DFT results

1. trigonal AlO6TeTl (space group P321): r²SCAN density 7.32 g/cm3, energy above the convex hull of competing phases 31 meV per atom, E_coh 4.41 eV atom⁻¹
2. trigonal B8Cd4PbZr5 (space group P3m1): r²SCAN density 7.54 g/cm3, E_coh 5.43 eV atom⁻¹, total density of states (TDOS) at EF 0.259 per eV per atom